Calculated properties

| crystal | space group | system | method | remark | m_h* (harmonic average over directions) [m_e] |
|---|---|---|---|---|---|
| monoclinic La2Si2O7 | P21/m, #11 | - | r2SCAN meta-GGA | - | 1.876 |
| HfNiSi | F-43m | - | r2SCAN meta-GGA | - | 0.622 |
| rhombohedral AlYO3 | R32, #155 | uniaxial [1-100] strain of +2.4% | GGA-PBEsol | doubtful | 1.692 |
| orthorhombic Ti2LaNaO6 | Pmm2, #25 | pressure: 10 GPa | GGA-PBE | doubtful | 1.153 |
| trigonal GeBiSb3Se7 | P3m1, #156 | - | r²SCAN+rVV10 | - | 0.212 |
| triclinic CrSr2N3 | P-1, #2 | pressure: 12 GPa | r2SCAN meta-GGA | doubtful | 2.652 |
| CdSiMoO6 | P312 | - | r2SCAN meta-GGA | doubtful | 1.162 |
| Sc2GaAlO6 | P-6m2 | -2% biaxial strain in the (0001) plane | GGA-PBEsol | - | 1.188 |
| trigonal MoWSeSTe2 | P3m1, #156 | uniaxial [11-20] strain of +1.6% | DFT-LDA | - | 1.041 |
| cubic SnGeO4 | F-43m, #216 | - | MS2 | doubtful | 2.685 |
| monoclinic Al4ScYN6 | Cm, #8 | - | SCAN | - | 0.501 |
| Bi4PO4I | C2/m | +1.5% biaxial strain in the (001) plane, other dimensions held | GGA-PBEsol | doubtful: the gap is so narrow that the bands may be inverted | 0.696 |